compound, symmetry, system, theory, result
Ga2SiSe, "I-42d, No. 122", -, "derived from AMSET without the carriers' screening of phonons (r2SCAN's bands fitted to HSE06's, with spin-orbit coupling), and from the phonons' Boltzmann equation (r2SCAN)", "dimensionless figure of merit at 600 K, optimized over hole concentration, with the phonon thermal conductivity scaled from 300 K 0.37"
Sr8Fe8O23, I4/mmm, -, r2SCAN+U, B_0 157 GPa
LaPt6B2, "R-3m, No. 166", spin-orbit: if heavy, "Eliashberg theory (on r2SCAN's linear response, with PBEsol's spin-orbit correction)", "ξ_clean (r²SCAN, incl. spin-orbit coupling correction, if any) 2178 nm; twice the first moment of the Eliashberg function α²F(ω) 278.6 meV²"
HgGa4Sb4Te, Cm, -, DFT (r2SCAN), net spin moment 0.00 μ_B/atom
CuBCl4, "P-42c, No. 112", -, DD-r2SCANH with spin-orbit coupling, calculated band gap E_g 6.96 eV
Zn2TeSe, I-42d, -, DFT (r2SCAN), "κ_lat along the a axis at 300 K from the phonon Boltzmann equation in r2SCAN 11.22 W m⁻¹ K⁻¹; BTE-calculated b-direction phonon thermal conductivity κ_ph at 300 K in r2SCAN 11.22 W m⁻¹ K⁻¹; lattice contribution to the c-axis thermal conductivity at 300 K from Boltzmann transport theory at the r2SCAN level 11.03 W m⁻¹ K⁻¹; mean free path above which phonons carry half of the heat at 300 K (Boltzmann transport, r²SCAN) 118.3 nm; average lattice thermal conductivity κ_L at 300 K without isotope scattering (Boltzmann transport equation, r2SCAN) 11.60 W m⁻¹ K⁻¹; four-phonon contribution to the total scattering rate of heat-carrying phonons at 300 K (BTE, r2SCAN) 14.9 %"
InGeO3, "P-31m, No. 162", -, DFT (r2SCAN), r2SCAN high-frequency relative permittivity 3.85
Li2CoSiO4, Pna21, -, r2SCAN+U, formation enthalpy -2.45 eV per atom
BaMn2O(AsO4)2, C2, "temperature: 300, mass of: As, mass: 31.0", "Boltzmann equation in r2SCAN+U, with As's mass set to 31", "mean relative phonon linewidth at 300 K (BTE, r2SCAN+U, one element's mass changed) 1.98 %; fraction of κ_L due to wave-like tunneling at 300 K from the r2SCAN+U Boltzmann transport equation with one element's atomic mass altered 7.53 %; 4ph share of the total scattering rate of heat-carrying phonons at 300 K (r2SCAN+U phonon BTE, mass substitution on one element) 7.4 %; mean free path Λ_50 at which the normalised cumulative κ_lat reaches 0.5 (r²SCAN+U BTE, one element's mass modified, T = 300 K) 22.7 nm"
Ti3ON, "R3c, No. 161", -, DFT (r2SCAN), "relative width of the superconducting gap distribution on the Fermi surface in r2SCAN, with any spin-orbit coupling correction 15 %; London magnetic penetration depth of the defect-free crystal (r2SCAN plus any SOC correction) 82 nm; ξ_clean (r²SCAN, incl. spin-orbit coupling correction, if any) 28 nm; λ × mean-squared phonon energy from r2SCAN (SOC correction included, if any) 957 meV²; logarithmic moment ω_log of the Eliashberg spectral function at the r2SCAN level, after any spin-orbit correction 31.6 meV"
chalcopyrite BeSiAs2, "I-42d, No. 122", -, Boltzmann equation in r2SCAN, wave-like tunneling fraction of the lattice thermal conductivity at 300 K from the Boltzmann transport equation with r2SCAN 0.37 %; max-to-min anisotropy ratio of the phonon thermal conductivity at 300 K from r²SCAN BTE calculations 1.01; smallest principal value of the lattice thermal conductivity tensor at 300 K from the Boltzmann transport equation with r²SCAN 123.45 W m⁻¹ K⁻¹; mean phonon Γ/ω at 300 K (r2SCAN BTE) 0.21 %; directionally averaged lattice thermal conductivity κ_L at 300 K from the r2SCAN phonon BTE 123.88 W m⁻¹ K⁻¹; mean phonon thermal conductivity κ_ph at 300 K and 50 nm grain size calculated with the r2SCAN functional 18.1 W m⁻¹ K⁻¹
Ba2PtGa, R3m, -, rev-vdW-DF2, D_calc 6.06 g/cm3; decomposition energy ΔE_d (compound minus competing phases) 24 meV per atom; density of states at the Fermi level 1.06 per eV per atom
Li3AlMo2O6(AsO4)2, "P-1, No. 2", -, hybrid DFT (HSE06), calculated smallest direct gap 4.49 eV; calculated fundamental gap including spin–orbit effects 4.49 eV
Pd12Te, R-3, (0001) surface, DFT (PBEsol), surface energy per unit area 1.50 J/m2
CaZnO2, "Pmc21, No. 26", -, hybrid DFT (HSE06), cell volume per atom 14.4 Å³/atom
Zr2TiN, "Immm, No. 71", -, DFT (r2SCAN), "line resistivity at 8 nm linewidth and 300 K (square cross-section, r2SCAN with any spin-orbit coupling correction) 29.4 micro-ohm cm; Drude relaxation time at 300 K (r2SCAN, with any spin-orbit correction) 11.2 fs; electrical resistivity due to phonon scattering at 77 K in the Ziman approximation, using r2SCAN with any correction for spin-orbit interaction 4.41 micro-ohm cm; Drude plasma frequency from r2SCAN, SOC-corrected where applicable 3.52 eV; d ln ρ_e-ph/dT at T = 300 K (r2SCAN, SOC-corrected where applicable) 0.387 % per K; resistivity anisotropy ρ_max/ρ_min 2.52"